First-principles data

DFT-LDA run on Y2HgP2Br2 (R3m) finished: ΔHf = -1.21 eV/atom
r2SCAN meta-GGA run on SrAg2ZrS4 (Cmm2) finished: bulk modulus K = 57 GPa
DFT (PBEsol) run on Pb2GaBiO6 (P4/mmm), lattice fixed to that of Pb2GaVO6 (remark: doubtful: the gap is so narrow that the bands may be crossed or inverted) finished: calculated Eg = 0.07 eV
r2SCAN meta-GGA run on In8TeSeS6 (Cm), -0.5% biaxial strain in the (010) plane finished: electron effective mass = 0.42 m₀